DFT results

compound, system, theory, remark, O 1s core-level binding energy shift relative to the O average in the defect-free film [eV]
amorphous indium gallium zinc oxide with an atomic ratio of In:Ga:Zn = 1:2:1, "O atom (of a hydroxyl; neighbours Ga at 1.96 Å (which has 5 O), Zn at 2.06 Å (3 O); H at 0.969 Å; 0.97 Å from the defect) at interstitial H (charge -1; as a hydroxyl; nearest metals Zn at 2.5 Å, Ga at 2.5 Å, Ga at 2.6 Å, Zn at 2.9 Å and Ga at 3.1 Å)", LAK ΔSCF on r²SCAN geometries, "a learned potential made the glass; it may ionize in a larger cell; metals trap two of the electrons, and in HSE06 such forms are almost never as stable as charge +1; includes a lasting rearrangement of the glass; without the cell's charged background, about 0.2 eV higher per unit of positive charge", 0.41